Simulation summary

an O vacancy in amorphous InGaZnO4 (cooled at 270 K/ps), 168-atom sample no. 2; HISS + transition-state theory with r2SCAN prefactors (remark: a learned potential made the glass; not checked against measurements; corrected for the glass's own relaxation); log10 of the defect's diffusivity in cm²/s (at 100 °C, Fermi level at the conduction band minimum, with trapping at charge 0) -27.8; log10 of the defect's diffusivity in cm²/s (at 200 °C, Fermi level at the conduction band minimum, with trapping at charge 0) -21.9; log10 of the defect's diffusivity in cm²/s (at 300 °C, Fermi level at the conduction band minimum, with trapping at charge 0) -17.9; log10 of the defect's diffusivity in cm²/s (at 400 °C, Fermi level at the conduction band minimum, with trapping at charge 0) -15.0